Simulation summary

| compound | symmetry | method | K/G | longitudinal wave velocity [km/s] | sound velocity vT (shear mode) [km/s] | average elastic wave velocity vm [km/s] | Debye temperature [K] | amorphous limit of the lattice thermal conductivity [W/m·K] |
|---|---|---|---|---|---|---|---|---|
| Ni2Se3O8 | C2/c | r2SCAN+U | 1.56 | 4.55 | 2.67 | 2.96 | 366 | 0.95 |